DFT results

compound & system & functional & remark & ¹⁷O quadrupolar coupling constant C_Q [MHz] \\
\hline
amorphous InGaZnO4 & O atom (bonded to 2 Ga and 1 Zn at 1.82 to 2.10 Å), defect-free, quenched sample 2 & r²SCAN with semicore states & such values missed their lab check; a learned potential made the glass & 4.75 \\